Calculated properties

rhombohedral Cd1 H6 Zr1 in R-3m by DFT (PBEsol) -> mean atomic volume 7.5 Å^3/atom
tetragonal Pb2 S1 Se1 in P4/mmm, uniaxially strained by +2% along [001] by BLYP -> lowest q = 0 optical phonon frequency ν_opt (minus sign if imaginary) -78.11 1/cm
rhombohedral Ge4 Se3 Sn1 Te2 in R3m by PET-OMAD-S (machine-learned potential) -> bulk elastic modulus 41 GPa
Se2 W1, atomically thin sheet, biaxially strained in plane by -0.5% by HSE03 -> valence band maximum below the vacuum level 5.39 eV
tetragonal Fe1 Mn1 Pt6 in P4/mmm, under biaxial strain of +1.5% in the (100) plane by DFT (PBEsol) -> DOS at the Fermi level 0.779 states/eV per atom, largest on-site spin moment 3.753 μB
rhombohedral N5 Nb3 Ta2 in R-3m by PET-MAD-S 1.6 (machine-learned potential) -> lowest q = 0 optical phonon frequency ν_opt (minus sign if imaginary) 56.01 1/cm
monoclinic O6 Th1 Ti2 in C2/c, uniaxially strained by +1% along [010] by BLYP (remark: doubtful) -> harmonic average of the effective mass of holes over crystal directions 2.415 m_e
tetragonal O10 Sb1 Ta1 V2 in P4, under biaxial strain of -0.8% in the (001) plane by RPBE -> CBM effective mass 1.21 m_e